DFT results

r2SCAN+rVV10 with HSE06 band edges predicts that the interface between Sb(0001) and YF3(001) has a Schottky barrier Φn of 4.50 eV.

r2SCAN+rVV10 with HSE06 band edges predicts that the interface between Fe(110) and rutile-type GeO2(100) (remark: the interface didn't stay intact) has a Schottky barrier Φn of 0.44 eV.

r2SCAN with HSE06 band edges predicts that a-ZrO2 with a crystalline WZrC2 overlayer, interfacial oxygen 2 nm⁻² (remark: a learned potential made the glass; doubtful) has a Schottky barrier Φp of 3.337 eV.

r2SCAN+rVV10 gives a MoP(10-10)/TlBiTe2(10-14) junction a minimum interfacial distance of 2.61 Å and an interface dipole barrier of 1.01 eV.

r2SCAN+rVV10 gives Pt(111) on AlN(11−20) (wurtzite structure) (remark: this method failed its lab check) an ideal work of separation of 2.35 J m-2, a min(W_sep, 2γ_metal) of 2.35 J m-2 and an equilibrium wetting angle θeq of 83 degrees.

HSE06 gives iron incorporated on aluminum, gallium or indium sites at the interface between In0.5Al0.5P and the In0.5Ga0.5P(001) substrate (impurity sheet density 1.55×10¹⁴ cm⁻²) a ΔE_seg (In0.5Ga0.5P bulk → interface) of 0.00 eV, a ΔE_seg (In0.5Al0.5P bulk → interface) of -0.05 eV, a partition energy in In0.5Al0.5P relative to In0.5Ga0.5P of 0.06 eV and a shift of the VBO and CBO (In0.5Al0.5P − In0.5Ga0.5P) of 0.00 eV.

r2SCAN+rVV10 with HSE06 band edges predicts that SrO2(001)/CsCuO(100) has a valence-band edge of the film above that of the substrate of -1.61 eV and a conduction-band edge of the film above that of the substrate of 0.91 eV.

r2SCAN+rVV10 gives a Ti2O(0001)/LaCuO2(01-12) junction (remark: this method failed a lab check: work of separation) an ideal work of separation of 2.94 J m-2.